Calculated properties

| Compound | Case | Functional | Remark | ΔE_seg for the lowest-energy segregation site, bulk HfO2 substitutional reference (negative = attractive) [eV] |
|---|---|---|---|---|
| (110) twin boundary in monoclinic HfO2 with Zr substituted on a Hf site | charge state 0, one solute atom per 1.15 nm² | DD-PBE0 | not checked against measurements | -0.03 |